Calculated properties

crystal & symmetry & functional & E$_{form}$ [eV atom⁻¹] \\
\hline
zinc scandium chromium oxide ZnSc$_2$CrO$_6$ & No. 146 & r2SCAN+U & -2.85 \\
YZn4Ge2 & P63/mmc & DFT-r2SCAN & -0.27 \\
tantalum gold germanide Ta$_2$Au$_2$Ge & No. 85 & DFT-r2SCAN & -0.16 \\
Th3SeS2 & Immm & DFT-r2SCAN & -1.93 \\
FeRhPd6 & Fm-3m & DFT-r2SCAN & -0.04 \\
zinc indium chromium sulfide Zn$_2$InCrS$_5$ & No. 14 & r2SCAN+rVV10 & -0.91 \\
Ti2MoFe6 & P-3m1 & DFT-r2SCAN & -0.04 \\
manganese niobium selenide MnNb$_3$Se$_8$ & No. 164 & r2SCAN+rVV10 & -0.87 \\